HSE06 on r²SCAN+rVV10 geometries run on BaTiO₃-based perovskite alloy with 1 Y on the Ba sublattice and 1 Al on the Ti sublattice per 8 formula units, one quasi-random realization, no residual stress (remark: not checked against measurements) finished: energy with respect to 0.875 BaTiO₃ + 0.125 YAlO₃ in their perovskite phases = 197.0 meV per formula unit